Simulation summary

Formula & Space group & Functional & Remark & Incompressibility [GPa] \\
\hline
In3P2As & #9 & PBEsol & - & 64 \\
Hf2Pd3Ag & #99 & PBEsol & - & 169 \\
KAgO2 & P2/m & SevenNet-l3i5 (machine-learned potential) & - & 39 \\
Y2AgSn & #123 & PBEsol & - & 72 \\
Au6AgIn3 & #11 & r2SCAN & - & 81 \\
TaCu2Al & P4mm & PBEsol & - & 166 \\
HfZr2ZnO & #36 & r2SCAN & - & 149 \\
Mg3Au2In & #123 & PET-MAD-S 1.6 (machine-learned potential) & - & 63 \\
AlVO4 & #63 & PBEsol & - & 114 \\
RbK2Tl3I6 & C2/m & PBEsol & doubtful: it relaxed to a cell whose proportions differ from the given one's by over 8% & 15 \\
ZrPd3 & I4/mmm & PET-OMat-S (machine-learned potential) & - & 162 \\
LaInZnSe3 & P21/m & MACE-MPA-0 (machine-learned potential) & - & 22 \\
HfPdCu & #123 & PBEsol & - & 169 \\
Sc2InAlC & #123 & PBEsol & - & 111 \\
Na6OTe2 & #164 & PBEsol & - & 26 \\
V4NiPd2 & #65 & MACE-MPA-0 (machine-learned potential) & - & 167 \\
Ga2Al2B2AsP5 & #5 & PET-OMAD-S (machine-learned potential) & - & 99 \\
CdPb5S6 & C2/m & PET-OMat-S (machine-learned potential) & - & 54 \\
Ni2V2O7 & C2/c & r2SCAN & not the ground state & 97 \\
La2YScO6 & #146 & r2SCAN & - & 131 \\
TiVS3 & #11 & PBEsol & - & 87 \\
gittinsite (CaZrSi2O7) & - & rigid-ion Morse (force field) & - & 160 \\
Ta3TiV6W2 & #160 & PET-OMAD-S (machine-learned potential) & - & 188 \\
Ti6In2O & #164 & MACE-MPA-0 (machine-learned potential) & doubtful: the cell is unstable against strain in DFT & 124 \\